First-principles data

[DD-PBE0 on HSE06 geometries] Ge, nearest-neighbor V(Ge)–C(Ge) pair, at the measured lattice, charge -2, spin 1, about Cs symmetry, nucleus: C with 3 Ge at 1.99 to 2.00 Å, part of the defect and with the most spin: isotropic ¹³C hyperfine coupling a = 29.4 MHz, axial ¹³C hyperfine coupling b (A∥ = a + 2b) = 19.6 MHz, net spin on the atom (in its Voronoi cell) = 0.450 electrons
[HSE06 on r2SCAN geometries] amorphous multicomponent oxide with In, Ga and Zn cations in a mole ratio of 3:1:1, In atom (bonded to 6 O at 2.07 to 2.34 Å), defect-free, quenched sample 6 (remark: such values missed their lab check, which had only other elements; a learned potential made the glass): quadrupole coupling C_Q of ¹¹⁵In = -247 MHz
[LAK on r2SCAN geometries] heavily doped GaP (F-43m) with 3.12% substitution of Ga by Sn ([Sn] = 7.7×10²⁰ cm⁻³), periodic array of neutral dopants, at the undoped r2SCAN lattice, no spin-orbit coupling (remark: the same calculation in HSE06 missed its lab check): calculated change in the band gap on doping (between the host-like band edges) = -0.037 eV
[DFT (PBEsol)] IrO2 in P42/mnm, tetragonal, rutile-type structure, in shear on (110) along [001], other stresses relaxed (remark: past the first instability in r2SCAN): true shear stress (at 31.5% shear strain) = 30.7 GPa, true shear stress (at 33.2% shear strain) = 30.7 GPa, true shear stress (at 35% shear strain) = 29.1 GPa
[r2SCAN meta-GGA] C dangling bond (backed by three C) with added H near the interface of SiO2 on diamond(111), 0.9 Å into the diamond from interface 2 (remark: one site in one model; a lower structure may be missing; not checked against measurements): binding energy (positive if bound) relative to a free H atom (charge 0 before and after) = 4.47 eV, binding energy (positive if bound) relative to a free H atom (Fermi level at the VBM of diamond) = 4.47 eV, binding energy (positive if bound) relative to a free H atom (Fermi level at mid-gap of diamond) = 4.47 eV, binding energy (positive if bound) relative to a free H atom (Fermi level at the CBM of diamond) = 2.77 eV
[HSE06 hybrid DFT] AlN, nearest-neighbor Mg(Al)–Be(Al) pair, in its lowest form at each charge (remark: not checked against measurements): relaxation volume (charge -1, Fermi level at the valence band top) = 0.9 Å³, relaxation volume (charge -1, Fermi level at the conduction band bottom) = -6.0 Å³, slope of the formation energy with tensile biaxial strain in the (001) plane (charge -1, Fermi level at the valence band top) = -167 meV/%, slope of the formation energy with tensile strain under uniaxial stress along [100] (charge -1, Fermi level at the valence band top, minimum over orientations) = -61 meV/%, slope of the formation energy with tensile strain under uniaxial stress along [100] (charge -1, Fermi level at the valence band top, maximum over orientations) = -56 meV/%
[r2SCAN on r2SCAN+rVV10 geometries] hydroxylated m-HfO2(001) at a bridging OH coverage of 7.6 nm⁻², C atom (in C9H21O3Ti; bonded to H, O and 2 C; one of 3 alike) of the adsorbed product of the step O-H* + Ti(OiPr)4 → O-Ti(OiPr)3* + iPrOH, coverage 0.95 per nm² (remark: the product may have lower forms): Bader charge of C (ground state) = 0.60 e, Bader charge of C (with the core hole, counting its charge) = -0.51 e, adsorbate's gain of Bader electrons with the core hole (which overstates the charge transfer) = 0.16, range of the initial-state C 1s shifts over the like atoms (highest less lowest) = 0.27 eV
[ωB97M-V//r2SCAN+rVV10] SiH2(NHtBu)2 adsorbed on hydroxylated β-Ga2O3(010), with 5.8 terminal OH and 5.8 bridging OH per nm², coverage 0.49 per nm², intact (remark: not checked against measurements): adsorption energy (negative if bound) = -1.18 eV
[r2SCAN meta-GGA] Rh in Fm-3m, cubic, defect pair of interstitial oxygen and off-center fluorine substituting for rhodium, 108-site supercell, 2.81 Å apart, sharing no host neighbours, F beside 3 Rh, O beside 4 Rh: change in the relaxation volume on pairing = 0.1 Å³, largest displacement of a host atom = 0.29 Å, Bader charge of F = -0.69 e, shortest F-Rh distance = 2.26 Å, displacement of F off the lattice site = 0.60 Å, Bader charge of O = -0.86 e
[r2SCAN+rVV10] (100)-oriented t-Hf0.5Zr0.5O2 (P42/nmc) between two nickel (001) electrodes shorted together, 8 cation planes thick, ordered alloy, clamped to the polar phase's lattice, pseudocubic indices, fourfold axis in the plane along the polar phase's long axis, fcc Ni strained to fit the film, abrupt single-domain model, planes counted from an interface, mean of both sides (remark: not checked against measurements): mean cation Bader charge in cation plane 1 = 2.49 e, mean cation Bader charge in cation plane 2 = 2.67 e, mean cation Bader charge in cation plane 3 = 2.67 e, mean cation Bader charge in cation plane 4 = 2.68 e
[r2SCAN meta-GGA] amorphous In-Zn mixed oxide with a molar In-to-Zn ratio of 2:1, O atom (bonded to 2 In and 2 Zn; 3.54 Å from the defect) (the higher in shift of 2 such) at an O vacancy holding two H (charge +2; as one H on metal and a hydroxyl; the missing O was bonded to 4 In; nearest metals In at 2.1 Å, In at 2.3 Å, In at 2.3 Å, In at 2.7 Å and Zn at 3.7 Å) (remark: not checked against measurements; a learned potential made the glass; without the cell's charged background, about 0.2 eV higher per unit of positive charge; with the core hole its sign may differ): initial-state O 1s binding-energy shift (relative to its element's mean in the defect-free film) = 0.61 eV, initial-state O 1s binding-energy shift (relative to the same atom without the defect) = 0.31 eV
[PBEsol ΔSCF on r2SCAN+rVV10 geometries] bare Ti(0001), C atom (in C2H5S; bonded to 2 H, C and S) of reacted EtSH (split into C2H5S (on Ti) and H (on Ti)), coverage 0.84 per nm² (remark: not checked against measurements; other products may be lower): core-level C 1s binding-energy shift (relative to C bonded to 2 H, C and S in gaseous EtSH, after adding the adsorbate-free surface's work function) = -2.00 eV
[harmonic transition-state theory on RPBE//rev-vdW-DF2] CH3CCCCH2* → CH3CC* + CH2C* on AlCl-precovered (4.9 nm⁻²) Al/Rh-terminated RhAl(110), 1.01 nm² cell (remark: an adsorbed state may be short-lived): log10 of the forward rate constant in s⁻¹ (200 °C) = 4.4, log10 of the forward rate constant in s⁻¹ (300 °C) = 6.2, log10 of the forward rate constant in s⁻¹ (400 °C) = 7.4
[B3LYP-D4/C-PCM] the aqueous cleavage of the W-N bond of WO2(OH)-NHWO2OH (a cluster model of the oxidised surface of a nitride of W) by H3PO4, 3 further explicit waters, etchant at 1 mol/L, a path on which the metal first binds the new group (remark: this method missed its lab check; the vibrations don't confirm a saddle; the metal has fewer neighbors than in many solids, so may react far more easily than its film; the metal may hold too few waters; ωB97M-V's barriers on metals are below measured ones; forms with a further bridge, which can be much lower, were left out): Gibbs energy rise at 25 °C (between the two points that set ωB97M-V's barrier) = 28.0 kJ/mol
[r2SCAN meta-GGA] amorphous In-Ga-Zn oxide (In:Ga:Zn = 1:3:6), O atom (bonded to 1 Ga and 3 Zn; 3.91 Å from the defect) at interstitial H (charge +1; as a hydroxyl; nearest metals Ga at 2.4 Å, Ga at 2.5 Å, Zn at 2.8 Å, In at 3.4 Å and Zn at 3.5 Å) (remark: such values missed their lab check; a learned potential made the glass): quadrupole coupling C_Q of ¹⁷O = 2.93 MHz, field-gradient asymmetry η = 0.66
[optB88-vdW on rev-vdW-DF2 geometries] bare tetragonal SrTiO3(001), TiO2-ended, ordered monolayer of the thiol C18H38S (R-SH → RS* + H*, R = octadecyl, H* on a surface anion) (remark: not checked against measurements; a small difference, which magnifies errors; at one density or more, protons moved, so the layer isn't quite the equation's product): reaction energy per added molecule (on going from 3.30 to 4.95 per nm², negative if favourable) = -3.3 eV
[HSE06 hybrid DFT] c-In2O3, nearest-neighbor Mo(In)–Ga(In) pair, charge +2, spin 1/2, on the In site with 6 O at a mean 2.19 Å and the In site with 6 O at a mean 2.19 Å, about C1 symmetry, nucleus: Mo with 6 O at 1.82 to 2.21 Å, part of the defect and with the most spin (remark: not checked against measurements): quadrupole coupling eQVzz/h of ⁹⁵Mo = -2.75 MHz, field-gradient asymmetry η = 0.32
[r2SCAN ΔSCF] amorphous InGaZnO4, hydroxyl's O at interstitial H (charge -1; with two electrons trapped on metals) (remark: a learned potential made the glass; some sites may ionize in a larger cell; some sites aren't minima in HSE06; most sites include a lasting rearrangement of the glass; most sites are probably less stable than at charge +1): scatter (1σ) of the core-level O 1s binding-energy shift (over 64 sites) = 0.46 eV
[harmonic transition-state theory on rev-vdW-DF2] the reaction C2H2* → 2 CH* on Al/Co-terminated CoAl(110) precovered with 4.4 CO per nm², 0.91 nm² cell (remark: this method missed its lab check on clean surfaces' barriers; any barrier to entering the layer is left out): log10 of the reaction probability per collision from the gas (300 °C, if the layer doesn't block it) = 0.0
[PBEsol on r2SCAN geometries] ZrSi2 in Cmcm, orthorhombic, solute Mo atoms, rich limits set by the pure elements or spontaneous vacancies, ignoring other compounds (remark: the same calculation in r2SCAN missed its lab check; this route is in doubt): equilibrium activation energy of diffusion by Zr vacancies, from its most stable site (Zr-rich) = 9.38 eV, equilibrium activation energy of diffusion by Zr vacancies, from its most stable site (Si-rich) = 5.85 eV
[harmonic transition-state theory on optB88-vdW//rev-vdW-DF2] surface reaction SiI2(a) → SiI(a) + I(a) on the Si termination of TaSi2(10-12) in the presence of 15.7 preadsorbed Si atoms per nm², 1.53 nm² cell (remark: the same calculation in rev-vdW-DF2 missed its lab check on clean surfaces' barriers; the barrier may be too high, as the path starts above the reactants' lowest state; counts from the reactant's rearranged layer; the top may be too high, as its layer is in a higher form than the reactant's; the layer is metastable): log10 of the reaction probability per collision from the gas (300 °C) = 0.0
[PBEsol on HSE06 geometries] alpha-quartz SiO2 in P3221, trigonal, nearest-neighbor O(i)–S(O) pair, charge +1, spin 1/2, about C1 symmetry, nucleus: Si with 3 O at 1.57 to 1.59 Å and 1 S at 2.17 Å, 2.17 Å from the atom with the most spin (remark: the isotropic part lacks core polarization): isotropic ²⁹Si hyperfine coupling a = 16.1 MHz, axial ²⁹Si hyperfine coupling b (A∥ = a + 2b) = 0.37 MHz
[DD-PBE0 on HSE06 geometries] MgO, nearest-neighbor V(Mg)–F(O) pair, charge +2, spin 3/2, about C2v symmetry, nucleus: F with 5 Mg at 2.09 to 2.18 Å, part of the defect, 3.05 Å from the atom with the most spin (remark: HSE06, which gave the structure, may spread the hole too far): isotropic ¹⁹F hyperfine coupling a = -4.55 MHz, axial ¹⁹F hyperfine coupling b (A∥ = a + 2b) = -1.42 MHz, net spin on the atom (in its Voronoi cell) = 0.000 electrons
[HSE06 on r2SCAN geometries] amorphous In-Ga mixed oxide with a molar In-to-Ga ratio of 2:1, In atom (bonded to 5 O; to 6 O without the defect; 2.66 Å from the defect) at an O vacancy (charge +2; the missing O was bonded to 4 In; nearest metals In at 2.3 Å, In at 2.3 Å, In at 2.5 Å, In at 2.7 Å and Ga at 3.8 Å) (remark: such values missed their lab check, which had only other elements; a learned potential made the glass): quadrupole coupling C_Q of ¹¹⁵In = 415 MHz
[detailed balance with unit sticking on optB88-vdW//rev-vdW-DF2] CH3Br–ScSi(010) adsorption system (scandium/silicon surface termination, Miller indices in the c < a < b setting) (remark: the same calculation in rev-vdW-DF2 missed its lab check on binding energies): log10 of the desorption rate constant in s⁻¹ (200 °C) = 7.2, log10 of the desorption rate constant in s⁻¹ (300 °C) = 8.5, log10 of the desorption rate constant in s⁻¹ (400 °C) = 9.4
[r2SCAN+rVV10] shorted capacitor of wurtzite Al0.67Sc0.33N (0001) on Pt(111) and under Zr-ended ZrN(111), 8 cation planes thick, ordered alloy with zigzag chains of the rarer cation, fcc Pt and rock-salt ZrN strained to fit the film, abrupt single-domain model, polarized toward the top interface (remark: the same calculation in HSE06 missed its lab check): electron barrier (interface that the polarization points away from) = 1.68 eV, electron barrier (interface that the polarization points toward) = 0.40 eV, hole barrier (interface that the polarization points away from) = 1.33 eV, hole barrier (interface that the polarization points toward) = 2.61 eV
[optB86b-vdW] bilayer of GaSe-type Ga2SSe (S-Ga-Ga-Se from the bottom) on H-MoTe2 in AbA AbbA stacking, sites lettered from the bottom, anions in capitals, strained to a common lattice (remark: not checked against measurements): electrostatic potential step (vacuum above minus below) = 258.1 mV
[HSE06 on r2SCAN geometries] amorphous multicomponent oxide with In, Ga and Zn cations in a mole ratio of 5:1:3, Zn atom (bonded to 4 O; 2.40 Å from the defect) at interstitial H (charge +1; as a hydroxyl; nearest metals Zn at 2.3 Å, Zn at 2.4 Å, Zn at 2.6 Å, In at 2.8 Å and Zn at 3.0 Å) (remark: such values missed their lab check; a learned potential made the glass): quadrupole coupling C_Q of ⁶⁷Zn = 20.4 MHz
[DFT (PBEsol)] bare Ir(111), band of the scissor of CH2 bonded to C and Ir (mixed with the C-C stretch of CH2 bonded to C and Ir; one mode per cell) at the reacting site after the step Pt(MeCp)Me3 → C9H15Pt* + H* (Pt(MeCp)Me3 dissociates at a C-H bond of the ring's methyl), 1.0 nm² cell (remark: not checked against measurements; the product may have lower forms): infrared intensity (per cell, field normal to the surface) = 0.2 km/mol
[rev-vdW-DF2] AlH(CH3)Cl adsorbed on Al/Cu-terminated η2-CuAl(001) (axes b < c < a) (remark: this method missed its lab check): adsorption energy (negative if bound) = -2.06 eV, formation energy (against Al(s), CH4(g), HCl(g) and H2(g)) = -2.08 eV
[HSE06 hybrid DFT] MgZn7Se8 in F-43m, cubic, P(Zn) defect, an ordered alloy, on the 24g site with 4 Se neighbours at a mean 2.46 Å: highest stable charge = 3 e, lowest stable charge = -1 e
[r2SCAN meta-GGA] CdTe, H(i) defect, net spin 1 μB at charge 0 and 0 μB at charge -1 (remark: one charge is never the lowest (negative U); one vibration describes it poorly; such barriers missed their lab check, and real ones can be far lower): classical capture barrier from the configuration-coordinate curves (electron capture at charge 0) = 0.57 eV